{"compound": "cubic diamond (C)", "system": "defect pair of substitutional tin and substitutional oxygen, charge -1, spin 1/2, about C1 symmetry, nucleus: C with 4 C at 1.48 to 1.56 Å, 1.48 Å from the atom with the most spin", "method": "DD-PBE0 on HSE06 geometries", "A_iso(¹³C) [MHz]": -22.2, "dipolar part of the ¹³C hyperfine interaction, (A∥ − A_iso)/2 [MHz]": 1.78, "integrated spin magnetization in the atom's Voronoi volume [electrons]": 0.005}